Computed values

| Formula | Space group | Method | Enthalpy of mixing ΔH_mix with respect to pure Im-3m molybdenum and Im-3m tantalum [meV per atom] |
|---|---|---|---|
| TaMo | Pm-3m | MACE-MPA-0 (machine-learned potential) | -191.3 |